Calculated properties

ScAlSe2O6F2 (Pm, #6) by SevenNet-0 (machine-learned potential) -> formation energy from the elements -2.1 eV/atom
HgScOSe (C2/m, #12) by DFT-LDA -> formation energy from the elements -2.0 eV/atom
ZnSiO3 (Ibam, #72) by r2SCAN-L (remark: doubtful: it includes the strain energy of another functional's geometry) -> formation energy from the elements -2.3 eV/atom; vs measured: ZnSiO3 (phase not stated): formation enthalpy -294.6 kcal/mol, or -2.555 eV/atom (298 K)
BaCu2P4 (Fddd, #70) by AM05 (remark: doubtful: it includes the strain energy of another functional's geometry) -> formation energy from the elements -0.3 eV/atom
Ba6Sr2CaZn3 (Cmm2, #35) by DFT (PBEsol) (remark: doubtful: it relaxed to a cell whose proportions differ from the given one's by over 8%) -> formation energy from the elements -0.1 eV/atom
BeZnS2 (I-42d, #122) by DFT-LDA (remark: doubtful: it includes the strain energy of another functional's geometry) -> formation energy from the elements -1.0 eV/atom
AuSnSb (F-43m, #216) by OFR2 -> formation energy from the elements 0.0 eV/atom
IrCuAl3 (I4mm, #107) by DFT (PBEsol) -> formation energy from the elements -0.4 eV/atom